Formula	Case	Method	Remark	Result
clean Si(001)-(2×1)	reaction Si3H8(g) → Si2H5* + SiH3* (dissociative adsorption; the two halves go to facing atoms of two dimer rows) at whichever two nearby dimer atoms give the lowest path (bare Si and bare Si), lateral cell area of 2.36 nm²	r2SCAN+rVV10	its electronic state is in doubt	ΔE$_{ZPE}$ of the intrinsic activation barrier (adsorbed state → TS) -0.02 eV; zero-point vibrational contribution to the energy of the activated complex, relative to the separated reactants -0.02 eV
amorphous HfO$_{2}$ with 6.7 OH per 100 Å² of surface	reaction O-H* + Hf(MeCp)2Me2 → O-Hf(MeCp)Me2* + MeCpH (Hf(MeCp)2Me2 = dimethylbis(methylcyclopentadienyl)hafnium) at a full inhibitor layer of bis(dimethylamino)dimethylsilane (bound by SiMe2(NMe2)2 + H* → SiC4H12N* + C2H7N; 1.7 per nm²), less one molecule per cell,, 10 Pa gas pressure, 1.19 nm² cell	transition-state theory on optB88-vdW//r2SCAN+rVV10	not checked against measurements; a surface atom is drawn up, over an unknown barrier; an unconfirmed saddle; one patch of a glass that a learned potential made; with estimated vibrations	base-10 logarithm of the per-site net rate in s⁻¹ at 150 °C, assuming no competing reactions -13.7; base-10 logarithm of the per-site net rate in s⁻¹ at 250 °C, assuming no competing reactions -9.3; base-10 logarithm of the per-site net rate in s⁻¹ at 350 °C, assuming no competing reactions -8.1
Si(OH)$_{3}$(NHCH$_{3}$) + H$_{3}$PO$_{4}$ reaction leading to CH$_{3}$(NH$_{2}$) + Si(OH)$_{3}$(OP(O)(OH)$_{2}$) in an aqueous medium	1 mol dm⁻³ in pure water, undissociated forms, no explicit solvent	LC-ωPBE-D3(BJ)/SMD//B3LYP-D4	checked against only a few measurements	ΔG of reaction (25 °C) -42.0 kJ mol⁻¹
reduced-density amorphous InGaZnO$_{4}$ (ρ = 4.75 g cm⁻³)	O atom (bonded to 1 In and 2 Ga at 1.84 to 2.14 Å), quenched, defect-free, sample ID 3	HSE06 on r2SCAN geometries	such values missed their lab check; a learned potential made the glass	¹⁷O quadrupolar coupling constant C_Q 4.56 MHz